First-principles data

formula & space group & case & theory & valence band maximum below the vacuum level [eV] \\
\hline
PbSb2O6-type CaSb2O6 & P-31m & (11-20) surface, 5.3 Å film & PBE+D3(BJ) & 6.61 \\